{"formula": "ReSn₂NbSe₈", "sg": "Cm, monoclinic", "xc": "rev-vdW-DF2", "remark": "doubtful: the cell and its end members may not have kept one structure", "energy relative to the composition-weighted average of Nb₃ReSe₈ and Sn₃ReSe₈ in their Cm forms [meV atom⁻¹]": 70.10}